DFT results

Crystal, Symmetry, System, Functional, Result
TaWSi4, C2/m, "point defect Ge_Si (next to 5 Si, 4 Ta and 1 W), 1 in every 24 substituted", rev-vdW-DF2, electronic DOS in a window of about ±0.4 eV centered on the Fermi energy 0.247 states/eV per atom
TaVMoC2, R3m, "neutral Mo-on-V antisite, 35-atom cell", HSEsol, electronic DOS in a window of about ±0.4 eV centered on the Fermi energy 0.479 states/eV per atom
Sc2TaNbPd12, I4/mmm, -, r²SCAN, electronic DOS in a window of about ±0.4 eV centered on the Fermi energy 0.445 states/eV per atom; mixing energy relative to ScNbPd6 and ScTaPd6 in the P4/mmm structure -0.747 meV per atom
Pt2Ni3B2, C2/m, -, r²SCAN, electronic DOS in a window of about ±0.4 eV centered on the Fermi energy 0.556 states/eV per atom